Simulation summary

1. SrCdO2 (P63mc): r2SCAN with independent particles and r2SCAN's gap, where absorption reaches 1 per μm (remark: by direct transitions alone, 0.07 eV above the indirect gap) photon energy at which the absorption coefficient reaches 1 μm⁻¹ 1.73 eV
2. BaAlSnH (P3m1, No. 156): r2SCAN with independent particles and G0W0's gap, where absorption reaches 1 per μm (remark: by direct transitions alone, 0.51 eV above the indirect gap) photon energy at which the absorption coefficient reaches 1 μm⁻¹ 1.70 eV